DFT results

HSE06 on r²SCAN geometries (VASP) predicts that Te_Se at the (0001) I2 stacking fault in CdSe (No. 186) (charge state 0, relative to its bulk site) (remark: not checked against measurements) has a relative defect energy ΔE at a cubic (k) site 0.4 Å from the fault mid-plane towards the anion-polar face of -0.011 eV and a site energy at 3.1 Å from the fault center toward the cation face (cubic stacking) of -0.007 eV.
HSE06 on r²SCAN geometries (VASP) gives interstitial Li at the intrinsic stacking fault on (111) in C (Fd-3m) (charge +1, relative to its lowest site in the bulk) (remark: not checked against measurements) a site energy ΔE for 6-fold C coordination, 1.0 Å from the central plane of the planar defect of -0.989 eV.
r²SCAN (VASP) gives O replacing As at the coherent twin interface with (111) twin plane in BAs (No. 216) (rotation twin, charge state +1, relative to the same bulk site on the lower-energy side of the polar boundary) (remark: not checked against measurements; uncertain by about 0.005 eV from the potential step across the fault) an E_site at d = 1.1 Å from the fault center (cation-face side, hexagonal layer) of -0.005 eV, a relative defect energy ΔE at a cubic (k) site 1.7 Å from the fault mid-plane towards the anion-polar face of 0.067 eV, a site energy at 3.8 Å from the fault center toward the cation face (cubic stacking) of 0.056 eV, a relative defect energy ΔE at a cubic (k) site 4.5 Å from the fault mid-plane towards the anion-polar face of -0.002 eV and a site energy at 6.6 Å from the fault center toward the cation face (cubic stacking) of 0.033 eV.
r²SCAN (VASP) predicts that Al-site Be at the (111) ISF in AlN (No. 216) (charge state -1, relative to its bulk site on the lower-energy side of the polar fault) (remark: not checked against measurements; uncertain by about 0.02 eV from the potential step across the fault) has an E_site at d = 0.3 Å from the fault center (cation-face side, hexagonal layer) of 0.235 eV, a site energy E_site in hexagonal (ABA) stacking at a distance of 2.2 Å from the central plane of the fault in the anion-face direction of 0.018 eV, a site energy at 2.8 Å from the fault center toward the cation face (cubic stacking) of 0.471 eV, a relative defect energy ΔE at a cubic (k) site 4.7 Å from the fault mid-plane towards the anion-polar face of -0.001 eV and a relative defect energy ΔE at a cubic (k) site 12.3 Å from the fault mid-plane towards the anion-polar face of 0.001 eV.
r²SCAN (VASP) gives Li interstitial at the (111) coherent twin boundary in InP (No. 216) (rotational twin, q = +1, referenced to its lowest-energy bulk site on the polar fault's low-energy side) (remark: not checked against measurements; uncertain by about 0.005 eV from the potential step across the fault) a defect site energy at a distance of 0.4 Å from the central plane of the fault in the cation-face direction (coordination: 3 P) of 0.196 eV, a relative defect energy ΔE at a site neighbouring 4 P, 3.0 Å from the fault mid-plane on the anion-face side of 0.006 eV, a relative energy of the site coordinated by 4 In and 6 P atoms, 3.0 Å from the fault centre towards the cation-terminated face of 0.507 eV, a relative defect energy ΔE at a site with 4 indium and 6 phosphorus neighbours, 3.8 Å from the fault mid-plane on the anion-face side of 0.523 eV, a defect site energy at a distance of 3.9 Å from the central plane of the fault in the cation-face direction (coordination: 4 P) of -0.004 eV and a relative energy of the site coordinated by 4 In and 6 P atoms, 6.4 Å from the fault centre towards the cation-terminated face of 0.516 eV.